Relaxed structures from a DFT study of the aqueous cleavage of the In-N bond of InCl2(H2O)-NH2 (a cluster model of InN) by OH⁻; 3 further explicit waters, hydrolysis

They can include metastable forms and fragments. Learned potentials proposed many of the starting structures.

The products' complex (2 Cl, 11 H, 1 In, 1 N and 5 O atoms, charge -1, singlet), relaxed in B3LYP-D4 in a continuum of water:
20
pbc="F F F"
O -0.565 0.621 1.02
In -0.122 -1.613 0.772
Cl 0.205 -1.754 3.193
Cl 0.228 -4.071 0.237
N 1.673 2.077 1.169
O 1.55 -1.005 -0.328
O -2.078 -1.626 0.01
O 0.641 0.629 -2.301
O -2.058 0.625 -1.366
H 0.284 1.194 1.071
H 0.998 0.025 -1.597
H 2.42 1.538 1.611
H 1.588 2.951 1.693
H 1.98 -1.791 -0.696
H -1.056 0.911 0.22
H -2.246 -2.48 -0.417
H -0.309 0.701 -2.085
H 2.006 2.325 0.233
H -2.933 1.019 -1.496
H -2.206 -0.274 -0.946
